crystal	space group	case	functional	remark	result
RbBS<sub>3</sub>	P2<sub>1</sub>/c	cesium substituting for rubidium (Cs<sub>Rb</sub>), 1/8 substitution	HSE06	-	a-axis lattice constant 7.263 Å; cell length b 12.08 Å; c-axis lattice parameter 5.846 Å; mean dopant-site bond length (CN = 11) 3.693 Å; volume change per atom 1.101 %
Ni2Cu7	P-62m	-	EAM (force field)	-	elastic stiffness coefficient c<sub>44</sub> 19.91 GPa; polycrystalline Poisson's ratio ν (Hill average) 0.371
MoN	P6<sub>3</sub>/mmc	-	OFR2	doubtful: the average over energy may be far from the value at the Fermi level itself, and can even change the other way	electronic DOS in a window of about ±0.4 eV centered on the Fermi energy 0.408 states/eV per atom
Y<sub>3</sub>Co<sub>7</sub>Si<sub>2</sub>	C2/m	-	r2SCAN	-	a-axis lattice constant 8.864 Å; cell length b 5.118 Å; c-axis lattice parameter 8.235 Å
BaCa<sub>3</sub>O<sub>4</sub>	Pm-3m	-	r2SCAN	-	volume per atom 16.1 A^3/atom
K<sub>4</sub>ZnSb<sub>2</sub> (10-10)	R-3m	8.6 Å thick film	r2SCAN	-	mean nearest-neighbor separation 3.019 Å; film thickness (nucleus to nucleus) 8.763 Å; minimum interatomic distance 2.436 Å
Ba4MnTaO8	Cmmm	neutral Ba vacancy (site 1 of 2), 28-atom cell	r2SCAN	-	average outward relaxation of the first-neighbor shell around the defect 0.115 Å; maximum host-atom displacement 0.215 Å
SrMg<sub>6</sub>Ga<sub>2</sub>	P4/mmm	cadmium substituting for magnesium (Cd<sub>Mg</sub>) (site 1 of 3), 1/24 substitution	PBEsol+D3(BJ)	doubtful: it includes the strain energy of another functional's geometry	substitution energy -0.37 eV
Y<sub>3</sub>PTe<sub>2</sub> (10-10)	P-3m1	7.1 Å thick film	PBEsol	-	electronic DOS in a window of about ±0.2 eV centered on the Fermi energy 0.846 states/eV per atom
Ni<sub>2</sub>AuIn<sub>4</sub>	R-3m	-	PBEsol	-	volume per atom 19.3 A^3/atom
Sc<sub>6</sub>Sb<sub>3</sub>AsSe<sub>2</sub> (010)	C2/m	5.9 Å thick film	vdW-DF-cx	doubtful: it includes the strain energy of another functional's geometry	surface energy 1.20 J m-2
Cd<sub>2</sub>ZnHgSe<sub>2</sub>Te<sub>2</sub>	Cm	-	MACE-MPA-0+D3(BJ) (machine-learned potential)	-	volume per atom 30.5 A^3/atom